{"compound": "InGaZnO₄ (amorphous, low density, 4.75 g/cm³)", "system": "O atom (bonded to 1 In and 2 Ga at 1.84 to 2.42 Å), non-defective cell, melt-quench realization 1", "method": "DFT-r2SCAN", "remark": "such values missed their lab check; a learned potential made the glass", "quadrupole coupling C_Q of ¹⁷O [MHz]": 4.88, "field-gradient asymmetry η": 0.59}
{"compound": "corundum (Al₂O₃)", "system": "aluminum-site antimony (Sb_Al), charge -1, spin 1/2, about C3 symmetry, nucleus: Al with 6 O at 1.90 to 1.94 Å, 3.13 Å from the atom with the most spin", "method": "DFT-HSE06", "remark": "the isotropic part lacks core polarization", "isotropic ²⁷Al hyperfine coupling a [MHz]": -4.57, "axial ²⁷Al hyperfine coupling b (A∥ = a + 2b) [MHz]": 0.52}
{"compound": "OH-terminated α-cristobalite SiO₂(101) bearing 4.9 single Si–OH groups per square nanometer", "system": "O atom (in C2H8GaHfO3; bonded to Ga and Hf; accepting an H bond from O) of the adsorbed product of the step Hf-O-H* + GaMe3 → Hf-O-GaMe2* + CH4 (earlier: HfCl4 binds at O-H and loses Cl as HCl, then H2O replaces the grafted group's Cl with OH, releasing HCl (three times)), θ = 0.61 nm⁻²", "method": "r2SCAN ΔSCF on r2SCAN+rVV10 geometries", "remark": "not checked against measurements; the product may have lower forms", "core-level O 1s binding-energy shift (relative to O bonded to 2 H in gaseous H2O) [eV]": -4.15, "initial-state part of the O 1s shift (relative to O bonded to 2 H in gaseous H2O) [eV]": -0.61, "final-state (screening) part of the O 1s shift (relative to O bonded to 2 H in gaseous H2O) [eV]": -3.54}
{"compound": "calcium–xenon neutral-atom pair in isolation", "system": "lowest state found, E(AB) − E(A) − E(B)", "method": "scalar-relativistic MP2", "remark": "not checked against measurements", "interaction energy (2 Å apart) [eV]": 7.928, "interaction energy (2.2 Å apart) [eV]": 4.305, "interaction energy (2.4 Å apart) [eV]": 2.379, "interaction energy (2.6 Å apart) [eV]": 1.363, "interaction energy (2.8 Å apart) [eV]": 0.819, "interaction energy (3 Å apart) [eV]": 0.514}
{"compound": "gas-phase reaction ZrCp(NMe2)3 → ZrCpH(NMe2)2 + MeN=CH2", "method": "ωB97M(2)//PBE0-D3(BJ)", "remark": "not checked against measurements", "reaction enthalpy at 298 K [kJ/mol]": 179.6}
{"compound": "iPrOH adsorbed on Mo(110), with half a layer of O in threefold hollows (2×1)", "system": "undissociated, 0.89 molecules/nm²", "method": "r2SCAN+rVV10", "deformation energy of the surface [eV]": 0.10, "deformation energy of the adsorbate [eV]": 0.08, "interaction energy of the deformed adsorbate and surface [eV]": -1.39, "nonlocal dispersion term of the adsorption energy [eV]": -0.40}
{"compound": "amorphous In-Ga-Zn-O (In:Ga:Zn = 1:3:2)", "system": "O atom (bonded to 2 Ga and 1 Zn; 2.44 Å from the defect) at interstitial H (charge +1; as a hydroxyl; nearest metals Ga at 2.4 Å, Zn at 2.5 Å, Zn at 2.8 Å, Zn at 2.9 Å and Zn at 2.9 Å)", "method": "DFT-r2SCAN", "remark": "not checked against measurements; a learned potential made the glass; without the cell's charged background, about 0.2 eV higher per unit of positive charge; with the core hole its sign may differ", "initial-state O 1s binding-energy shift (relative to its element's mean in the defect-free film) [eV]": 0.28, "initial-state O 1s binding-energy shift (relative to the same atom without the defect) [eV]": 0.18}
{"compound": "AlH₂(N(CH₃)₂)* → AlH₂* + N(CH₃)₂* on Al/Sc-terminated Al₃Sc(111)", "method": "rev-vdW-DF2", "remark": "this method missed its lab check", "activation barrier from the adsorbed reactant [eV]": 0.71, "energy of the transition state relative to the gas-phase reactant [eV]": -1.33}